DFT results

HSE06 predicts that the Os_Hf defect in monoclinic hafnia (total spin moment of 3 μB in the +1 charge state and 2 μB in the 0 charge state) (remark: the host also self-traps holes; such energies were too low in their lab check) has a vertical transition energy for radiative hole capture, initial charge state 0 of 1.84 eV and an E_opt (vertical), hole photoionization to the valence band from charge +1 of 3.51 eV.